We ran r2SCAN on Te diffusion along the Σ11 symmetric tilt grain boundary of fcc Rh with boundary plane (113) and tilt axis [1-10] (remark: this method missed its lab check) and found that its energy of Te in the substitutional position above its ground-state configuration there is 0.00 eV and its energy of the Te_Rh–V_Rh pair relative to the most stable Te state there is 0.93 eV.
When BH₃(ads) on O-precovered Ru(0001) with an O areal density of 11.8 × 10^14 cm⁻² (cell cross-section 1.02 nm^2) is calculated with rev-vdW-DF2 (remark: this method missed its lab check on clean surfaces), the adsorption energy ΔE_ads (exothermic negative) is -1.46 eV and the weakening of adsorption relative to the clean surface (positive if weaker) is 1.54 eV.
When O-substituted 4H-SiC (P63mc, 2.78% of Si atoms replaced, dopant density 1.3×10²¹ cm⁻³) (periodic dopant array (neutral), hexagonal site, first shell 4 C, lattice not relaxed for doping (undoped r2SCAN), Cs point group at the site, without SOC) is calculated with HSE06 on r2SCAN geometries (remark: not checked against measurements; another form is close in energy, and other methods may prefer it), the theoretical band center of the lowest spin-minority impurity band in the band gap, measured from the valence band maximum is 2.20 eV, the theoretical lower band edge of the lowest impurity band in the minority-spin channel inside the gap, above the valence-band top is 1.74 eV, the theoretical top of the lowest minority-spin impurity band in the gap above the valence band edge is 2.50 eV, the electron occupation of the lowest spin-down (minority) impurity band in the gap is 0.0 %, the PDOS weight on O of the lowest minority-spin in-gap impurity state is 10 % and the weight of the lowest minority-spin in-gap impurity band on the atoms neighboring O is 47 %.
We ran r2SCAN+rVV10//rev-vdW-DF2 on the elementary step CH₃CHCHCH₂* + * → CH₂CHCHCH₂* + H* on Ir(100) (remark: not checked against measurements) and found that its energy of reaction with all species adsorbed separately is -0.76 eV.